Ge1 Pt1 S1 (space group Pca21, #29); N12-SX; theoretical E_gap 1.72 eV
Ga1 Ni1 Yb1 (space group Pnma, #62), (001) surface, 14.7 Å thick layer; SOGGA; density of electronic states g(E) within roughly 0.2 eV on either side of the Fermi level 0.633 states/eV per atom